Simulation summary

According to LDA, CeAu2Al in Fm-3m, No. 225 (using the CeAu2In cell parameters) has a net magnetization of 0.12 μB/atom.

According to HSE06, KNa2P in Pmmn, No. 59 (+1.5% (001) biaxial strain, out-of-plane dimension fixed) has a calculated smallest valence-to-conduction band gap at the same k-point of 0.817 eV, an E(ε) − E(0) of 1.860 meV per atom and an average in-plane stress (σ_xx + σ_yy)/2 (tensile > 0) of 0.684 GPa.